{"formula": "CdMg₅S₆", "sg": "C2/m", "case": "(111)-oriented surface, top layer Mg₂S₂, then MgCdS₂", "xc": "DFT (r2SCAN)", "out-of-plane displacement of outer sulfur atoms (positive away from the slab centre) [Å]": 0.10, "out-of-plane displacement of outer magnesium atoms (positive away from the slab centre) [Å]": -0.25}
{"formula": "AgIn2AsTe2", "sg": "I-4m2", "xc": "r2SCAN+rVV10", "density of states at the Fermi level with spin-orbit coupling [per eV per atom]": 0.006}
{"formula": "wurtzite-stannite copper zinc germanium sulfide", "case": "(010)-oriented surface, top layer Cu₂S₂, then ZnGeS₂, from the bulk band edges", "xc": "hybrid DFT (HSE06)", "ionization energy [eV]": 5.7}
{"formula": "rutile germanium dioxide", "case": "V_{Ge}-Si_{Ge}", "xc": "hybrid DFT (HSE06)", "remark": "the host may rearrange around Si_Ge–v_Ge(0); Si_Ge–v_Ge can rearrange into a lower defect", "net spin moment at charge 0 [μB]": 0}
{"formula": "Fe3Al9Si", "sg": "P63/mmc", "case": "(10-11) surface, ending in 2 Al over Al", "xc": "DFT (r2SCAN)", "work function [eV]": 4.4}
{"formula": "CoCr₄NiS₈", "sg": "F4̄3m", "case": "(100)-oriented surface, top layer Cr₂S₄, then Co, Cr₂S₄ and Ni, from the bulk band edges", "xc": "hybrid DFT (HSE06)", "electron affinity [eV]": 5.4}
{"formula": "C₂FeHo", "sg": "Amm2", "case": "V_{Ho}×, Ho-rich", "xc": "DFT (r2SCAN)", "E_f (unrelaxed) [eV]": 4.86, "change in total magnetization ΔM (4f moments not counted) [μB]": 0.0}
{"formula": "TiW5", "sg": "Cmmm", "case": "(110) surface, ending in Ti over W", "xc": "DFT (r2SCAN)", "work function [eV]": 3.6}